Simulation summary

- Ca$_{16}$Cr$_{15}$AsO$_{48}$ [P-1]: r2SCAN+U density ρ 4.48 g/cm³, decomposition energy (negative if stable) 51 meV per atom
- Sr$_{4}$CaO$_{5}$ [I4/m]: r2SCAN+rVV10 density ρ 4.79 g/cm³, decomposition energy (negative if stable) 20 meV per atom, E$_{coh}$ 5.49 eV/atom
- Tm$_{2}$N [R-3m]: r2SCAN meta-GGA density ρ 10.07 g/cm³, decomposition energy (negative if stable) 106 meV per atom, total DOS at the Fermi energy 0.45 per eV per atom
- cuprostibite (dicopper antimonide): r2SCAN meta-GGA density ρ 8.53 g/cm³, E$_{coh}$ 3.41 eV/atom, total DOS at the Fermi energy 0.273 per eV per atom; vs measured: density = 8.42 g/cm³ (cuprostibite, calculated from cell, natural mineral, X-ray)
- La$_{32}$Ni$_{24}$Rh$_{8}$H [Fmm2], treated as non-magnetic: r2SCAN meta-GGA density ρ 7.51 g/cm³, E$_{coh}$ 4.76 eV/atom, total DOS at the Fermi energy 0.689 per eV per atom
- TlYTe$_{4}$ [P4/nbm]: r2SCAN meta-GGA density ρ 6.57 g/cm³, decomposition energy (negative if stable) 17 meV per atom, E$_{coh}$ 3.37 eV/atom
- SrLa$_{4}$Pt$_{4}$H [P2$_{1}$2$_{1}$2$_{1}$], treated as non-magnetic: r2SCAN meta-GGA density ρ 9.73 g/cm³, E$_{coh}$ 5.28 eV/atom, total DOS at the Fermi energy 0.647 per eV per atom
- Ti3Si [Cmcm]: r2SCAN meta-GGA density ρ 4.40 g/cm³, decomposition energy (negative if stable) 57 meV per atom, E$_{coh}$ 5.16 eV/atom, total DOS at the Fermi energy 0.96 per eV per atom
- Sr$_{2}$Pd$_{3}$Sb$_{2}$As [Immm]: r2SCAN meta-GGA density ρ 7.13 g/cm³, decomposition energy (negative if stable) 1 meV per atom, E$_{coh}$ 3.90 eV/atom, total DOS at the Fermi energy 0.29 per eV per atom
- Ca$_{2}$BeAsP [C2/m]: r2SCAN+rVV10 density ρ 3.12 g/cm³, decomposition energy (negative if stable) 0 meV per atom, E$_{coh}$ 4.13 eV/atom
- Na$_{5}$TbMo$_{4}$O$_{16}$ [I4$_{1}$/a]: r2SCAN meta-GGA density ρ 4.12 g/cm³, decomposition energy (negative if stable) -2 meV per atom
- Ca$_{5}$VO$_{6}$ [C2/m]: r2SCAN+rVV10 density ρ 3.74 g/cm³, decomposition energy (negative if stable) 34 meV per atom, E$_{coh}$ 5.84 eV/atom